The (001) surface of WGeSi (space group Cmcm) (t_film = 11.5 Å) was studied in PW91, where its work function equals 4.48 eV.
Within r²SCAN, In substituting for Ti (3-fold site) in NaBiTi2O6 (space group R3) (1 in 8) is found to have a substitution energy of 6.67 eV.
Within LDA, the (110) surface of CoNiAl2 intermetallic (space group P4/mmm) (t_film = 8.0 Å) (remark: doubtful: it includes the strain energy of another functional's geometry) is found to have a surface energy of 2.23 J/m².
Within PBE, V substituting for Ge (site 2 of 3) in Ge3Si3N8 (space group Cc) (1 in 6) (remark: doubtful) is found to have a net spin moment of the cell of 1 μB.